Simulation summary

Ar bound to the Si vacancy in IrSi in Pnma, orthorhombic (Ar adjacent to 6 Ir and 2 Si) was studied in DFT (r2SCAN), where its lowest of the three local vibrational mode energies of Ar (host atoms fixed) equals 24 meV, its second-lowest of the three local vibrational mode energies of Ar (host atoms fixed) equals 27 meV and its highest of the three localised-mode energies of argon (frozen host) equals 27 meV.
Within DFT (r2SCAN), interstitial Ar in TiSi in Pnma (most stable site, Ar next to 3 Ti and 1 Si, host Si displaced off the lattice sites) is found to have a lowest of the three local vibrational mode energies of Ar (host atoms fixed) of 31 meV, a second-lowest of the three local vibrational mode energies of Ar (host atoms fixed) of 32 meV and a highest of the three localised-mode energies of argon (frozen host) of 41 meV.
Ar bound to the Co vacancy in CoAl in Pm-3m, cubic (Ar adjacent to 8 Al and 6 Co) was studied in DFT (r2SCAN) (remark: run without spin, though r2SCAN would give the crystal moments), where its lowest of the three local vibrational mode energies of Ar (host atoms fixed) equals 26 meV, its second-lowest of the three local vibrational mode energies of Ar (host atoms fixed) equals 26 meV and its highest of the three localised-mode energies of argon (frozen host) equals 26 meV.